Calculated properties

* TiWV2O8 [P2], 2 + 2 superlattice: DFT-r2SCAN volume 10.5 Å³ per atom
* MoReW2Se8 [P-6m2], superlattice with 2/2 periodicity: PBE+D3(BJ) density of states within about 0.4 eV of the Fermi level 0.257 states/eV per atom, spin polarisation near the Fermi level 12.07 %, largest spin moment on one atom 0.275 μB